Computed values

Li2GeWO6 [R-3], (11-20) surface, 7.6 Å film / HSE06@PBE / calculated band-gap energy: 3.73 eV